Computed values

compound	space group	system	method	remark	harmonic average of the effective mass of holes over crystal directions [m0]
Cd₃AlGaSnO₈	Cm, no. 8	-2% isotropic strain within the (010) plane	GGA-PBE	doubtful	2.799